DFT results

Formula; Symmetry; Case; Functional; Remark; Result
α-quartz SiO₂; P3₂21; zirconium–vacancy complex (Zr_{Si}–v_{O}), charge -1, spin 1/2, about C1 symmetry, nucleus: O with 1 Si at 1.58 Å and 1 Zr at 2.01 Å, 2.01 Å from the atom with the most spin; DD-PBE0 on HSE06 geometries; -; "isotropic ¹⁷O hyperfine coupling a -3.81 MHz; axial ¹⁷O hyperfine coupling b (A∥ = a + 2b) -4.65 MHz; quadrupole coupling eQVzz/h of ¹⁷O -2.52 MHz; net spin on the atom (in its Voronoi cell) 0.049 electrons"
gas-phase reaction AlH2Br → AlH + HBr; -; -; transition-state theory on ωB97M(2)//PBE0-D3(BJ); not checked against measurements; "log10 of the high-pressure rate constant in s⁻¹ (200 °C) -18.4; log10 of the high-pressure rate constant in s⁻¹ (300 °C) -12.7; log10 of the high-pressure rate constant in s⁻¹ (400 °C) -8.7"
wurtzite ZnO with 16.7% Mg on the cation sublattice; -; (0001) layer biaxially strained by +2%, one Zn₄₀Mg₈O₄₈ quasirandom cell, no configurational averaging; r²SCAN; not checked against measurements; electromechanical coupling kt² 16.9 %
self-supporting (112)-cut sheet of tetragonal anatase (I41/amd) TiO₂ made up of 6 layers of cations; -; relaxed in-plane lattice parameters, as-cut surface areas, clean surfaces; HSE06 on r2SCAN+rVV10 geometries; "not checked against measurements; the k-mesh can miss a band edge"; electron affinity (from the bulk band edge, mean of both faces) 5.30 eV
Mg at the Σ5 (210)[001] symmetric tilt grain boundary in fcc Ir; -; boundary loaded with 1.21 solute atoms per nm²; GGA-PBEsol; the same calculation in r2SCAN missed its lab check; segregation energy from its most stable site in bulk Ir (negative if bound) (most stable site) -0.59 eV
reaction HCl* → Cl* + H* on Si-terminated CoSi2(111) precovered with 5.4 SiCl per nm²; -; simulation cell of 1.12 nm² in the surface plane; RPBE//rev-vdW-DF2; -; "reverse activation barrier from the separately adsorbed products 0.80 eV; energy of the transition state relative to the gas-phase reactant 0.48 eV; energy of the transition state less that on the clean surface, both relative to the gas 0.11 eV"
clean (111) surface of copper; -; "reaction Ta(NMe2)5 → C10H29N5Ta* + H* (by C-H scission; Ta(NMe2)5 = pentakis(dimethylamido)tantalum) at a full inhibitor layer of acetylacetone (enol) (bound by Hacac → C5H7O2* + ½ H2; 2.7 per nm²), lateral cell area: 1.48 nm²"; r2SCAN+rVV10; "an unconfirmed saddle; the inhibitors move aside, over an unknown barrier"; "reacting C-H distance at the transition state 1.94 Å; reacting H-Cu distance at the transition state 1.75 Å; reacting C-Cu distance at the transition state 3.17 Å"
a free-standing (101) film of 8 cation layers cut from polar orthorhombic (Pca21) HfO2; -; polar axis c, at -1.5% biaxial strain, with 1 × (OH⁻ added on the positive face and H⁺ added on the negative face) per 35 Å² cell; PBEsol on r2SCAN+rVV10 geometries; "not checked against measurements; sensitive to the arrangement of H"; vacuum level at the polarization's positive face minus that at its negative face 0.10 eV